Computed values

crystal & system & functional & remark & initial-state chemical shift of the Ga 1s binding energy from its mean in the defect-free film [eV] & initial-state Ga 1s core-level shift (CLS) from the same atom's binding energy in the pristine structure [eV] \\
\hline
amorphous In-Ga-Zn-O (In:Ga:Zn = 2:3:1) & Ga atom (bonded to 5 O; 3.93 Å from the defect) at an O vacancy (charge +2; the missing O was bonded to 2 Ga and 1 Zn; nearest metals Ga at 1.7 Å, Ga at 2.3 Å, Zn at 2.5 Å, Ga at 3.4 Å and Zn at 3.7 Å) & DFT-r2SCAN & not checked against measurements; a learned potential made the glass; includes a lasting rearrangement of the glass; without the cell's charged background, about 0.2 eV higher per unit of positive charge; with the core hole its sign may differ & -0.41 & 0.06 \\